Computed values

Formula	Space group	Case	Method	Remark	E_form [eV]
MoReS₂Te₂	Imm2	neutral Vac_Mo center, 24-atom cell, from the pure elements	LAK	doubtful: it includes the strain energy of another functional's geometry	2.6
Pb₃SSe₂	P2₁/m	neutral Vac_Se center (site 1 of 2), 24-atom cell, from the pure elements	SevenNet-l3i5 (machine-learned potential)	-	1.9
Zn₆S₅Se	C222	neutral Vac_S center (site 1 of 3), 24-atom cell, from the pure elements	DFT-PBEsol	-	3.8
NbW₃S₃Se₅	Cm	neutral Vac_Se center (site 5 of 5), 24-atom cell, from the pure elements	r2SCAN+rVV10	-	2.7
Ba₃Ca	Fm-3m	neutral Vac_Ca center, 32-atom cell, Ba-rich	PET-OMat-S (machine-learned potential)	-	0.9
MgHg₃Zn₂Te₆	P3m1	neutral Vac_Zn center (site 1 of 2), 36-atom cell, from the pure elements	DFT-PBEsol	doubtful	2.2
ZrRh₃Zn₂	P-3m1	neutral Rh_Zn center (site 3 of 3), 36-atom cell, from the pure elements	hybrid DFT (HSE06)	doubtful: it includes the strain energy of another functional's geometry	2.1
Ta₃Pd₇Au₂	I4/mmm	neutral Au_Pd center (next to 2 Au, 6 Pd and 4 Ta), 24-atom cell, from the pure elements	PET-OMAD-S (machine-learned potential)	-	0.7
MgIrZn₂O₆	R3	neutral Hᵢ center, 40-atom cell, from the pure elements	MACE-MPA-0 (machine-learned potential)	-	-1.3
Au₆Cu₃Ga₂	P-1	neutral Vac_Au center (next to 6 Au, 4 Cu and 2 Ga), 33-atom cell, from the pure elements	DFT-PBEsol	-	0.5
Sr₄Mg₃Al	P4/mmm	neutral Alᵢ center, 32-atom cell, from the pure elements	hybrid DFT (HSE06)	doubtful: it includes the strain energy of another functional's geometry	1.0
CdHg₂ZnS₄	R3m	neutral Vac_S center (next to 3 Cd and 1 Hg), 32-atom cell, from the pure elements	PET-OMAD-S+D3(BJ) (machine-learned potential)	-	2.1
In6NPAs4	C2	neutral In vacancy (site 2 of 3), 36-atom cell, from the pure elements	DFT (r2SCAN)	-	3.8
Ba₂Mg₄GaSn₃	P-4m2	neutral Baᵢ center, 30-atom cell, from the pure elements	DFT-PBEsol	doubtful: the cell's symmetry or starting geometry may have kept it from a lower structure	1.6
Ba2TiRuO6	I4/mmm	neutral Ti-on-Ba antisite, 30-atom cell, from the pure elements	DFT-PBEsol	-	1.7
Y₂TaPd₉	P4/mmm	neutral Ta_Pd center (site 4 of 4), 24-atom cell, from the pure elements	r2SCAN-L	doubtful: it includes the strain energy of another functional's geometry	2.3
Co₂PtNi₂Al₅	P4mm	neutral Pt_Al center (next to 5 Al, 4 Ni and 4 Pt), 40-atom cell, from the pure elements	LAK	doubtful: it includes the strain energy of another functional's geometry	0.9
ScAsTe	P4/nmm	neutral Vac_Te center, 24-atom cell, from the pure elements	hybrid DFT (HSE06)	doubtful: it includes the strain energy of another functional's geometry	1.4
HfNbTi2O8	Immm	neutral Hf-on-Ti antisite, 36-atom cell, from the pure elements	TM	doubtful: it includes the strain energy of another functional's geometry	-1.2
NiMoF₆	R-3	neutral Mo_Ni center, 32-atom cell, from the pure elements	DFT-PBEsol	-	-0.2
HfCoAl₅	P4/mmm	neutral Co_Al center (12-fold site), 28-atom cell, from the pure elements	TM	doubtful: it includes the strain energy of another functional's geometry	-0.4
KNaNbOF5	P4/nmm	neutral Na vacancy, 36-atom cell, from the pure elements	DFT (r2SCAN)	-	7.1
Cd₄Hg₃Te₇	P1	neutral Vac_Hg center (site 3 of 3), 28-atom cell, from the pure elements	vdW-DF2	-	1.1
LaAlGeO₅	C2/c	neutral Vac_O center (next to 2 Al), 32-atom cell, from the pure elements	SevenNet-0+D3(BJ) (machine-learned potential)	-	6.3
Fe₂Al₃	I4/mmm	neutral Vac_Fe center, 25-atom cell, Fe-rich	DFT (r2SCAN)	-	0.5
SnGe	P-4m2	neutral Vac_Ge center (next to 4 Sn), 32-atom cell, Ge-rich	r2SCAN+rVV10	doubtful: it includes the strain energy of another functional's geometry	1.4
Sn₃Ge₅	Pmm2	neutral Vac_Ge center (site 3 of 3), 32-atom cell, Sn-rich	hybrid DFT (HSE06)	doubtful: it includes the strain energy of another functional's geometry	1.7
InScO₃	R3m	neutral Vac_O center (site 1 of 3), 35-atom cell, from the pure elements	SevenNet-0 (machine-learned potential)	-	6.1
HfCoNiSi3	R3m	neutral Co interstitial, 24-atom cell, from the pure elements	BLYP	doubtful: it includes the strain energy of another functional's geometry	0.1
Mg₂NiAl₃	P6₃/mmc	neutral Vac_Al center, 36-atom cell, from the pure elements	MACE-MPA-0 (machine-learned potential)	-	0.7
D022 MoNi₃	-	neutral Vac_Ni center (site 1 of 2), 36-atom cell, Mo-rich	r2SCAN+rVV10	-	1.7
Al₂BAs₃	Imm2	neutral Vac_B center, 30-atom cell, from the pure elements	MS1	doubtful: it includes the strain energy of another functional's geometry	2.1